DFT results

CaF2-type platinum dialuminide, (311) slab, 3.6 Å film by BEEF-vdW => density of states within about 0.2 eV of the Fermi energy 0.713 states/eV per atom
Mg2La8Ag4ZnCu in P2/m by r²SCAN => crystal density 6.387 g cm⁻³, average nearest-neighbor distance ⟨dNN⟩ 3.151 Å, a 9.334 Å, b 5.429 Å, unit-cell parameter c 9.377 Å, angle β between the conventional lattice vectors a and c 109.7 °
Zr7C3N4 in Cm by LDA => density of states within about 0.4 eV of the Fermi energy 0.246 states/eV per atom
Nb2WB6 in R-3m by PET-OMAD-S (machine-learned potential) => E_form -0.57 eV atom⁻¹
SnIn2Rh2 in P-3m1, no. 164 by HSE06 (remark: doubtful: it includes the strain energy of another functional's geometry) => E_form -0.60 eV atom⁻¹
Cd3ZnS4 in Amm2, neutral Cd vacancy (site 1 of 2), 32-atom cell, from the pure elements by LDA (remark: doubtful: it includes the strain energy of another functional's geometry) => E_form 4.04 eV
SnSCNF in Pnma by LDA => computed E_gap 2.55 eV
Hf3Zr3Ti2N8 in Cm, neutral Zr vacancy (site 2 of 3), 48-atom cell, from the pure elements by PBEsol => E_form 3.01 eV
AgAu2Sr5 in Fmmm, no. 69 by HSE12s => density of states within about 0.4 eV of the Fermi energy 0.579 states/eV per atom
YbBr2 in Pbcn, (001) surface, 10.8 Å film by HSE06 => valence band maximum below the vacuum level 5.70 eV
Zn4LaMg8 in C2/m, no. 12, Li(Mg) center (12-fold site), 1 in 16 by r²SCAN => a 11.19 Å, b 9.798 Å, unit-cell parameter c 5.446 Å, doped-site bond distance d_avg, averaged over the 12 nearest neighbours 3.011 Å, change in average atomic volume -0.793 %
Co5FeZr6 in Cmmm, no. 65 by HSE06 => computed E_gap 0.00 eV
Cd7Al5Mn2 in C2, no. 5 by PET-OMat-S (machine-learned potential) (remark: doubtful: the cell and its end members may not have kept one structure) => ΔE_mix vs. Cmcm MnAl6 and Cmcm MnCd6 128.7 meV/atom
RhSr2BaO5 in Immm, no. 71, (010) slab, 5.9 Å film by PBEsol => net magnetization 0.10 μB/atom
BaPt2GeBi in P21/m, no. 11, (010) slab, 9.3 Å film by HSE06 (remark: doubtful: it includes the strain energy of another functional's geometry) => surface energy per unit area 0.66 J/m2
AlInScN3 in C2/c, no. 15, (010) slab, 9.3 Å film by HISS => electron affinity 4.40 eV
Pt3TeS4Se, atomically thin sheet by LDA (remark: doubtful) => valence band maximum below the vacuum level 5.72 eV
langasite-type Ba3Ga3Si2TaO14, Ge(Ga) center, 1 in 6 by r²SCAN+D3(BJ) => net spin magnetic moment per cell 1 Bohr magnetons, largest local magnetic moment (spin contribution) 0.179 Bohr magnetons
GaIn2Zr in P4/mmm, no. 123, neutral V(Ga) center, 32-atom cell, from the pure elements by MACE-MPA-0 (machine-learned potential) => E_form 0.76 eV
WSi7GeC7 in Cm, far pair by PBEsol (remark: doubtful: the cells may differ in a second way, such as a distortion that only some of them made, so their differences needn't come from the stated change) => defect–defect interaction energy (negative if attractive) -1.172 eV
CoRuMoSi3 in R3m, no. 160, W(Mo) center (4-fold site), 1 in 6 by mBEEF (remark: doubtful: it includes the strain energy of another functional's geometry) => energy of substitution 0.33 eV
Y6GaTe5 in C2/m, (010) surface, 19.2 Å film by r²SCAN => average nearest-neighbor distance ⟨dNN⟩ 2.934 Å, extent of the slab's atomic coordinates along the surface normal 17.70 Å, shortest interatomic distance 2.745 Å
MnHfO4 in P2/c, no. 13 by r²SCAN (remark: not the ground state) => a 4.746 Å, b 5.204 Å, unit-cell parameter c 5.007 Å
Pb3Hf2SnO9 in P3m1, P substituting for O (site 2 of 3), 1 in 18 by r²SCAN (remark: doubtful) => energy of substitution 5.88 eV